Computed values

GGA-PBEsol gives Zr$_4$PSe$_5$ [C2/m, #12] (remark: without LO-TO splitting) an ω$_{max}$(Γ) of 397 1/cm.

MACE-MPA-0 (machine-learned potential) gives Pt$_2$NiAgAl$_6$ [P3m1, #156] (remark: without LO-TO splitting) an ω$_{max}$(Γ) of 372 1/cm.

rVV10 gives BiSb$_3$P$_4$Te$_4$ [P1, #1] (remark: without LO-TO splitting) an ω$_{max}$(Γ) of 376 1/cm.

PET-MAD-S 1.6 (machine-learned potential) predicts that AgInAl$_5$ [P4/mmm, #123] (remark: without LO-TO splitting) has an ω$_{max}$(Γ) of 296 1/cm.

WC predicts that PbHgS$_2$ [P3m1, #156] (remark: without LO-TO splitting) has an ω$_{max}$(Γ) of 305 1/cm.

PET-OMat-S (machine-learned potential) gives Ta2MnPd9 [P4/mmm] (remark: without LO-TO splitting) an ω$_{max}$(Γ) of 206 1/cm.

GGA-PBEsol gives Fe$_3$Ni$_5$ [R$\bar{3}$m, #166] (remark: without LO-TO splitting) an ω$_{max}$(Γ) of 312 1/cm.

EAM (force field) predicts that NiPtCu$_6$ [P4/mmm, #123] (remark: without LO-TO splitting) has an ω$_{max}$(Γ) of 288 1/cm.

optB86b-vdW predicts that LiVIrAl [F$\bar{4}$3m, #216] (remark: without LO-TO splitting) has an ω$_{max}$(Γ) of 477 1/cm.

SevenNet-0 (machine-learned potential) gives Zr$_2$CoSi$_3$ [P6$_3$/mmc, #194] (remark: without LO-TO splitting) an ω$_{max}$(Γ) of 381 1/cm.

SevenNet-l3i5 (machine-learned potential) gives SrAl$_2$TiO$_6$ [R32, #155] (remark: without LO-TO splitting) an ω$_{max}$(Γ) of 806 1/cm.

r²SCAN predicts that Co$_5$PbGe [P4/mmm, #123] (remark: doubtful: the cell isn't fully relaxed; without LO-TO splitting) has an ω$_{max}$(Γ) of 291 1/cm.

r²SCAN+D3(BJ) gives C$_{16}$H$_6$F$_4$N$_2$O$_2$ [P2$_1$/c, #14] (remark: without LO-TO splitting) an ω$_{max}$(Γ) of 3454 1/cm.

SevenNet-0 (machine-learned potential) gives CeCs<sub>2</sub>I<sub>6</sub> [P-3m1, no. 164] (remark: without LO-TO splitting) an ω$_{max}$(Γ) of 129 1/cm.

r²SCAN+D3(BJ) gives C$_{18}$H$_{16}$S$_2$ [P2$_1$/c, #14] (remark: without LO-TO splitting) an ω$_{max}$(Γ) of 3187 1/cm.

r²SCAN predicts that ScPd2Al3 [P6/mmm] (remark: without LO-TO splitting) has an ω$_{max}$(Γ) of 506 1/cm.